Calculated properties

DFT (r2SCAN) gives Co₂N [No. 227] a density of 7.91 g/cm³, an energy above competing phases of 329 meV/atom, a cohesive energy of 4.42 eV/atom and a states at Fermi level of 0.39 per eV per atom. In the lab, Co2N (Pnnm) shows a density of 7.66 g/cm³ (X-ray density). DFT (r2SCAN) gives Ta3C2 [P63/mmc] a shear modulus of 164 GPa and a Young's modulus of 413 GPa. DFT-PBE gives InPt₂Eu [No. 63] a formation energy of -0.74 eV/atom. r2SCAN+U gives VO₂F [No. 145] a net magnetic moment of 0.00 μB/atom.